Simulation summary

Au2AgZn (P4/mmm), neutral N interstitial, 32-atom cell, from the pure elements by r2SCAN+SOC (remark: doubtful: it includes the strain energy of another functional's geometry) -> E_form 2.79 eV
intermetallic Sr2Rh5Zn5 (Pmmm), neutral B in an interstitial position (B_i), 24-atom cell, from the pure elements by PET-MAD-S 1.6 (machine-learned potential) -> E_form 0.14 eV
MgBeZnTe3 (magnesium beryllium zinc telluride) (P3m1), neutral Te monovacancy (V_Te) (next to 3 Be and 1 Zn), 24-atom cell, from the pure elements by HSE06 -> E_form 3.59 eV
intermetallic Pd4Ni (R-3m), neutral Ni monovacancy (V_Ni), 35-atom cell, Pd-rich by r2SCAN+rVV10 (remark: doubtful: it includes the strain energy of another functional's geometry) -> E_form 1.41 eV